Simulation summary

rev-vdW-DF2 predicts that the band of the N-C stretch of CH2 bonded to C and N (mixed with the N-C stretch of CH3 bonded to N; skeletal bend at Si bonded to N and three Si; one mode per cell) at the reacting site after the step Si-H* + Hf(NEtMe)4 → Si-NEtMe* + HfH(NEtMe)3 on (2×1)-reconstructed Si(100) surface with each dimer atom capped by a single H (1.2 nm² supercell) (remark: the product may have lower forms) has a harmonic frequency of 1153 cm-1.
r²SCAN gives the F$_\text{O}$–C$_\text{Si}$ pair in quartz (silica) (space group P3$_{2}$21, No. 154) (charge -1, C1 symmetry, local vibrational mode: the 3rd highest of 3, in a phonon gap) (remark: its lab check passed, but had no case like this) a harmonic vibrational frequency of 925 cm-1 and a harmonic frequency with ¹³C substituted for ¹²C at the defect C atom of 908 cm-1.